Simulation summary

r2SCAN+U predicts that ScCr₂VO₆ [R3] has a specific heat capacity at constant volume cV (T = 298 K) of 0.618 J/(g K).

r2SCAN+rVV10 gives CdInPS [R3m] a specific heat capacity at constant volume cV (T = 298 K) of 0.314 J/(g K).

r2SCAN+U gives InMoO4 [Cmmm] a specific heat capacity at constant volume cV (T = 298 K) of 0.413 J/(g K).

r2SCAN+rVV10 predicts that Sr₂CaBiN [P4/mmm] has a specific heat capacity at constant volume cV (T = 298 K) of 0.266 J/(g K).

r2SCAN+U predicts that K₂FeF₅ [Pnma] has a specific heat capacity at constant volume cV (T = 298 K) of 0.767 J/(g K).

r2SCAN meta-GGA predicts that InNbO₄ (indium niobate) [C2/m] has a specific heat capacity at constant volume cV (T = 298 K) of 0.421 J/(g K).

r2SCAN+rVV10 predicts that SrCaZnSbAs [Cmc2₁] has a specific heat capacity at constant volume cV (T = 298 K) of 0.308 J/(g K).

r2SCAN meta-GGA gives BaYAgS₃ [Cmcm] a specific heat capacity at constant volume cV (T = 298 K) of 0.327 J/(g K).

r2SCAN meta-GGA gives BaAu2F8 [I422] a specific heat capacity at constant volume cV (T = 298 K) of 0.341 J/(g K).

r2SCAN+rVV10 predicts that Tl₄SiS₄ [Cc] has a specific heat capacity at constant volume cV (T = 298 K) of 0.213 J/(g K).

r2SCAN meta-GGA gives SrCaZnP₂ [Cmc2₁] a specific heat capacity at constant volume cV (T = 298 K) of 0.454 J/(g K).

r2SCAN meta-GGA gives orthorhombic zinc germanium nitride a specific heat capacity at constant volume cV (T = 298 K) of 0.424 J/(g K).

r2SCAN+rVV10 predicts that Pb₂Cu₃O₂(NO₃)₂(SeO₃)₂ [Cmc2₁] has a specific heat capacity at constant volume cV (T = 298 K) of 0.408 J/(g K).

r2SCAN meta-GGA predicts that SmZrF₇ [P2₁/c] has a specific heat capacity at constant volume cV (T = 298 K) of 0.513 J/(g K).

r2SCAN+U gives NaFe₃(SO₄)₂(OH)₆ [C2] a specific heat capacity at constant volume cV (T = 298 K) of 0.799 J/(g K).

r2SCAN+rVV10 gives PtP2S6 [R3] a specific heat capacity at constant volume cV (T = 298 K) of 0.417 J/(g K).